Compound; Case; Theory; Remark; Result
near-interface oxygen interstitial in SiO2/4H-SiC(11-20); 0.8 Å into the amorphous SiO2 from interface 1, bonded to 2 Si at charge 0, bonded to 2 Si at charge -2; HISS; "one site in one model; a metastable level in HSE06; includes a wider rearrangement of the stack; its rebonding leaves an atom further out short of a bond; the defect moves or rebonds away from this site; not converged with the cell's size; its depth differs with its charge; the same calculation in HSE06 missed its lab check"; (-1/-2) charge transition level above the VBM of 4H-SiC 2.57 eV
C dangling bond (backed by three Si) with added OH near the interface of Al2O3 on 4H-SiC(0001); 1.0 Å into the 4H-SiC from interface 2, the C face, (000-1), of 4H-SiC against Al2O3; HSE06; "one site in one model; a metastable level; a lower structure may be missing; includes a wider rearrangement of the stack; involves a charge that breaks a bond of the interface's own; its depth differs with its charge; this method missed its lab check"; (0/-1) charge transition level above the VBM of 4H-SiC 1.69 eV